Simulation summary

CoPd₂Ni(110) surface (space group No. 25), 8.5 Å film / r2SCAN / N(E) within ~0.2 eV of EF 0.929 states/eV per atom / spin polarization near the Fermi level -70.26 % / largest atomic spin magnetic moment 2.223 μ_B
NiZn, thin (110)-oriented layer, about 8 Å thick / MS2 / N(E) within ~0.2 eV of EF 0.470 states/eV per atom
tetragonal caesium superoxide(100) surface, 4.5 Å film / PBE+D3 / N(E) within ~0.2 eV of EF 2.144 states/eV per atom
Ti₂NbCN₂(10-10) surface (space group No. 164), 10.6 Å film / PBEsol / N(E) within ~0.2 eV of EF 0.428 states/eV per atom
Sc₂VN₃(10-10) surface (space group No. 164), 5.2 Å film / LDA / N(E) within ~0.2 eV of EF 0.548 states/eV per atom
PtIn₂(111) surface (space group No. 225), 11.2 Å film / PBE / N(E) within ~0.2 eV of EF 0.510 states/eV per atom
B1 zirconium mononitride(001) surface, 9.2 Å film / PBE / N(E) within ~0.2 eV of EF 0.448 states/eV per atom
Nb₂CN(100) surface (space group No. 12), 20.0 Å film / PBE / N(E) within ~0.2 eV of EF 0.382 states/eV per atom
NaHg2 (space group P6/mmm), (10-10) surface, 17.9 Å film / r2SCAN / N(E) within ~0.2 eV of EF 0.373 states/eV per atom
Zr₂InC MAX phase / PBEsol / N(E) within ~0.2 eV of EF 0.288 states/eV per atom
Ni₃Al₄(110) surface (space group No. 12), 10.9 Å film / AM05 / N(E) within ~0.2 eV of EF 0.501 states/eV per atom
chromium diboride, thin (11-20)-oriented layer, about 7 Å thick, with W for the outermost Cr / PBEsol / N(E) within ~0.2 eV of EF 0.695 states/eV per atom / largest atomic spin magnetic moment 0.707 μ_B